Q: What does GGA-PBE give for L12 Co$_3$Nb(1 1 1) (6.2 Å thin film) (remark: doubtful: it includes the strain energy of another functional's geometry)?
A: The surface formation energy is 2.63 J m-2.

Q: What does GGA-PBE give for CsK3Cl4 in Pm-3m?
A: The mean atomic volume is 35.9 Å3/atom.